Simulation summary

Ti6AuAl5 intermetallic (space group P2/m, monoclinic) / r2SCAN / shear modulus 76.8 GPa / Young's modulus (Y) 190 GPa / Poisson's coefficient ν 0.24 / mass per unit volume 5.28 g/cm3 / bulk modulus 122 GPa / universal anisotropy index (5G_V/GR + KV/KR − 6) 0.93
Hf3Nb2Ir3 (space group P63/mcm) / r2SCAN / shear modulus 79.9 GPa / Young's modulus (Y) 212 GPa / Poisson's coefficient ν 0.33 / mass per unit volume 14.9 g/cm3 / bulk modulus 205 GPa / universal anisotropy index (5G_V/GR + KV/KR − 6) 0.26